{"formula": "orthorhombic Sn3RbAs3", "sg": "Pnma", "xc": "the study of doping limits (r2SCAN, against HSE06's band edges)", "upper limit of the Fermi level under n-type doping, measured down from the CBM [eV]": -0.13, "lowest Fermi level attainable by p-type doping, referenced to the VBM [eV]": -0.28}
{"formula": "wurtzite-kesterite SnZnAg2S4", "xc": "the study of doping limits (r2SCAN, against HSE06's band edges)", "upper limit of the Fermi level under n-type doping, measured down from the CBM [eV]": 0.19, "lowest Fermi level attainable by p-type doping, referenced to the VBM [eV]": 0.22, "larger of the n-type and p-type doping limits [eV]": 0.22}